Simulation summary

Crystal	Case	Theory	Remark	Principal ²⁷Al hyperfine value (smallest in size) [MHz]	Principal ²⁷Al hyperfine value (middle in size) [MHz]	Principal ²⁷Al hyperfine value (largest in size) [MHz]
AlN	complex formed by a Li-on-Al substitution and a Sc-on-Al substitution, charge -1, spin 1/2, about Cs symmetry, nucleus: Al with 4 N at 1.88 to 1.91 Å, 2.92 Å from the atom with the most spin	hybrid DFT (HSE06)	the isotropic part lacks core polarization	7.02	7.05	8.08
corundum (Al₂O₃)	complex formed by a Ca-on-Al substitution and a Si-on-Al substitution, charge +2, spin 1, about C1 symmetry, nucleus: Al with 6 O at 1.80 to 2.20 Å, 2.2 Å from the atom with the most spin	hybrid DFT (HSE06)	the isotropic part lacks core polarization	-11.0	-11.6	-12.0